tetragonal HfN2Nb2W (P4mm, no. 99); DFT-PBEsol; electronic DOS in a window of about ±0.4 eV centered on the Fermi energy: 0.676 states/eV per atom
trigonal CuNiSn2 (P-3m1, no. 164); DFT (LDA); electronic DOS in a window of about ±0.2 eV centered on the Fermi energy: 0.396 states/eV per atom; average band velocity magnitude at EF: 8.584 10⁵ m/s
monoclinic Ge3In2N8Zn3 (Pm, no. 6); vdW-DF2; theoretical energy of the lowest unoccupied state relative to the highest occupied state: 0.117 eV
monoclinic BaCF (010) (C2/m, no. 12), 4.3 Å thin film; DFT-PBEsol; γ_surf: 0.47 J m-2